{"formula": "Cd2 Se1 Te1", "sg": "P3m1, trigonal", "xc": "PBE", "lattice parameter along the a axis [Å]": 4.530, "lattice parameter c [Å]": 7.413}
{"formula": "CuAu-type MgIn", "xc": "PBE", "lattice parameter along the a axis [Å]": 3.271, "lattice parameter c [Å]": 4.361, "calculated density [g/cc]": 4.952, "average nearest-neighbour interatomic distance [Å]": 3.179, "minimum atomic pair distance r_min [Å]": 3.179, "experiment": "a = 3.25, c = 4.39 Å (NaBi type)"}
{"formula": "Al3 As1 N1 P1", "sg": "P3m1, trigonal", "xc": "PBEsol", "bulk modulus B [GPa]": 94}
{"formula": "Hg4 Se1 Te3", "sg": "P-43m, cubic", "xc": "HSE06", "remark": "doubtful: it includes the strain energy of another functional's geometry", "alloy formation enthalpy from the F-43m parent compounds HgTe and HgSe [meV per atom]": 7.730}
{"formula": "Ge2 Ni3 Si3 Ti4", "sg": "C2, monoclinic", "xc": "optB88-vdW", "density of states within about 0.4 eV of the Fermi energy [states/eV per atom]": 0.784}
{"formula": "bismuth selenochloride (BiSeCl)", "sg": "Pnma, orthorhombic", "xc": "PBE+D3(BJ)", "mean atomic volume [A^3/atom]": 27.4}
{"formula": "potassium hexafluoroniobate (KNbF6)", "sg": "P42/mcm, tetragonal", "case": "Sn on the Nb site, 1 out of 4", "xc": "PBEsol", "net μ_spin per cell [Bohr magnetons]": 0.998, "largest single-site spin moment (m_max) [Bohr magnetons]": 0.118}
{"formula": "Ga3Al2As4Sb", "sg": "R3m", "xc": "PBEsol", "enthalpy of formation [eV atom⁻¹]": -0.27}